Simulation summary

Calculations on MoCu<sub>3</sub>Te<sub>4</sub> (space group P-43m, cubic) with DFT (LDA) yield a lowest zone-center optical phonon frequency (negative if imaginary) of 55.99 cm^-1.
Calculations on PbLaN (space group P4/nmm, tetragonal) with optB88-vdW yield a lowest zone-center optical phonon frequency (negative if imaginary) of 36.02 cm^-1.
Calculations on Mg<sub>2</sub>Ag<sub>3</sub>Cd<sub>3</sub> (space group P-6m2, hexagonal) with DFT-PBEsol yield a lowest zone-center optical phonon frequency (negative if imaginary) of 69.71 cm^-1.
With MACE-MPA-0 (machine-learned potential), we obtain for Sr4In5La (space group P4/mmm) a lowest zone-center optical phonon frequency (negative if imaginary) of 33.22 cm^-1.
With DFT-PBEsol, we obtain for RhAgRu<sub>6</sub> (space group P2/m, monoclinic) a lowest zone-center optical phonon frequency (negative if imaginary) of 76.40 cm^-1.
With PET-OMAD-S (machine-learned potential), we obtain for Mg6GaAl (space group P4/mmm) a lowest zone-center optical phonon frequency (negative if imaginary) of 98.39 cm^-1.
With PET-OMat-S+D3(BJ) (machine-learned potential), we obtain for C<sub>13</sub>H<sub>12</sub>N<sub>2</sub>O<sub>2</sub> (space group P-1, triclinic) a lowest zone-center optical phonon frequency (negative if imaginary) of 29.66 cm^-1.
Calculations on Cu4Ga3Sn3 (space group P3m1) with MACE-MPA-0 (machine-learned potential) yield a lowest zone-center optical phonon frequency (negative if imaginary) of 40.36 cm^-1.